conversion of gaseous CoH(PF$_3$)$_4$ + 2 SiCl$_4$ + 7/2 H$_2$ into solid CoSi$_2$ and gaseous 4 PF$_3$ + 8 HCl by ωB97M-V with measured sublimation enthalpies and rev-vdW-DF2's formation energy of the solid (remark: this method missed its lab check) => reaction enthalpy at 298 K 5.50 eV